Calculated properties

compound & theory & closest Co separation at the diffusion saddle point (lowest-barrier hop) [Å] & saddle-point height over the outermost atom of the clean surface, lowest-energy hopping path [Å] & Bader charge at the transition state of the lowest-barrier hop [e] & adatom local spin magnetic moment, magnitude, by Hirshfeld analysis at the saddle of the minimum-barrier hop [μ_B] \\
\hline
a single C adatom on bare CoSi2(111), ending in a Si-Co-Si trilayer & r2SCAN+rVV10 & 1.84 & 0.30 & -1.82 & 0.00 \\